When a film of CuGaTe2(110) (I-42d) on CuInTe2(110) (I-42d) is calculated with HSE06 (remark: this method missed its lab check), the CBO (CuGaTe2 − CuInTe2) is 0.41 eV.
When VH2(111) (Fm-3m) on Ag2SeO4(001) (Fddd) is calculated with r2SCAN+rVV10 (remark: this method failed a lab check: work of separation), the W_sep is 1.19 J/m^2.